Calculated properties

| crystal | system | functional | remark | result |
|---|---|---|---|---|
| SiCl(a) → Cl(a) + Si(a) dissociation step on the Rh(111) facet | - | RPBE//rev-vdW-DF2 | - | E_TS − E_IS, with the adsorbed reactant as initial state 1.06 eV |
| the reaction BHCl2* → BCl2* + H* on Mo(321) | - | r2SCAN+rVV10//rev-vdW-DF2 | the same calculation in rev-vdW-DF2 missed its lab check; a reactant or product has no intact minimum | E_TS − E_IS, with the adsorbed reactant as initial state 0.56 eV; transition-state energy relative to the gas-phase reactant -2.23 eV |
| surface reaction CH3C(O)CHCCHC_ads → CH2C(O)CHCCHC_ads + H_ads on single-crystal Ir(111) | - | RPBE//rev-vdW-DF2 | - | E_TS − E_IS, with the adsorbed reactant as initial state 1.13 eV |
| the reaction NH* → H* + N* on Si-terminated IrSi(011) (axes b < a < c) | - | rev-vdW-DF2 | this method missed its lab check | E_TS − E_IS, with the adsorbed reactant as initial state 1.49 eV |
| reaction Ru(CH3NC(CH3)NCH2)(Me-amd)(CO)2* → Ru(Me-amd)(CO)2* + CH3NC(CH3)NCH2* on Ru(10-15) | Me-amd: N,N'-dimethylacetamidinate | r2SCAN+rVV10//rev-vdW-DF2 | the same calculation in rev-vdW-DF2 missed its lab check; further bonds break past the saddle | E_TS − E_IS, with the adsorbed reactant as initial state 0.39 eV |
| MoSi2(110) surface step CH3CH2CH2CH3(a) → CH3CH2CH2CH2(a) + H(a) (tetragonal phase, Mo/Si-terminated) | - | RPBE//rev-vdW-DF2 | the reactant is unbound in this method, so this means little | E_TS − E_IS, with the adsorbed reactant as initial state 1.10 eV |
| the reaction CNH2* → NH2* + C* on Cu(111) | - | rev-vdW-DF2 | this method missed its lab check | E_TS − E_IS, with the adsorbed reactant as initial state 2.39 eV |
| reaction Al(CH3CH(CH3)O)(N(CH3)2)* → Al(CH3CH(CH3)O)* + N(CH3)2* on Al-terminated γ-TiAl(110) | - | r2SCAN+rVV10//rev-vdW-DF2 | the same calculation in rev-vdW-DF2 missed its lab check; the slab's lower magnetic state isn't used | E_TS − E_IS, with the adsorbed reactant as initial state 1.19 eV |
| CH2N(ads) → CH2(ads) + N(ads) on HfSi(210) (Si termination, b < c < a setting) | - | RPBE//rev-vdW-DF2 | - | E_TS − E_IS, with the adsorbed reactant as initial state 1.66 eV |
| dissociation of adsorbed SiBr2Cl2 into SiBrCl2* and Br* on Si-terminated C54 TiSi2(111) | - | RPBE//rev-vdW-DF2 | the reactant is unbound in this method, so this means little | E_TS − E_IS, with the adsorbed reactant as initial state 0.67 eV |
| reaction Ti(N(CH3)2)(NH2)(Cp)* → Ti(N(CH3)2)(Cp)* + NH2* on N/Ti-terminated TiN(100) | - | RPBE//rev-vdW-DF2 | - | E_TS − E_IS, with the adsorbed reactant as initial state 1.31 eV |
| reaction cyclo[CH2CH2CH2CHCHCH]* → chd* + H* on Si-terminated TiSi(210) (axes b < c < a) | chd: 1,3-cyclohexadiene | RPBE//rev-vdW-DF2 | - | E_TS − E_IS, with the adsorbed reactant as initial state 1.00 eV |